[HSE06 ΔSCF] SiO2/Si(111), Si atom (bonded to 1 H at 1.49 Å and 3 Si at 2.34 to 2.35 Å; 0.8 Å into the Si from the interface) in a stack (remark: atoms' shifts narrowly missed their lab check; one small model of the interface; the frozen core made Si's shifts 12% too large in test molecules): ΔEB(Si 2p) referenced to the average line position inside the silicon = 0.05 eV